{"compound": "a free-standing (100) film of 2 cation layers cut from cubic (Fm-3m) HfO2", "system": "bare, held to its symmetry", "method": "r²SCAN+rVV10", "remark": "not checked against measurements; keeps its phase only while its symmetry is held", "surface stress along the 5.04 Å cell edge (tensile positive) [N/m]": 5.37, "in-plane surface stress normal to the 5.04 Å lattice vector (positive = tensile) [N/m]": 5.37, "absolute in-plane shear surface stress parallel to the 5.04 Å cell edge [N/m]": 0.02}
{"compound": "vacuum-separated Hf0.5Zr0.5O2 (101) slab containing 6 cation planes and constructed from the non-centrosymmetric orthorhombic structure (space group Pca2_1)", "system": "polar axis: c, ordering: alternate Hf/Zr planes, supercell: 1×2, O²⁻ transferred from negative to positive face: 1 per 74 Å²", "method": "r²SCAN+rVV10", "remark": "not checked against measurements", "surface stress along the 5.04 Å cell edge (tensile positive) [N/m]": -1.57, "in-plane surface stress normal to the 5.04 Å lattice vector (positive = tensile) [N/m]": 4.00, "absolute in-plane shear surface stress parallel to the 5.04 Å cell edge [N/m]": 0.53}